DFT results

Compound, Symmetry, Theory, Result
SrPdPt3B, P6/mmm, r²SCAN, shear modulus 59.7 GPa; tensile modulus 159 GPa; Poisson's ratio σ 0.33; density 13.1 g/cm^3; modulus of hydrostatic compression 158 GPa; universal elastic anisotropy (AU) 0.23
RbPbClF2, Cmcm, r²SCAN, effective mass of electrons 1.20 m_0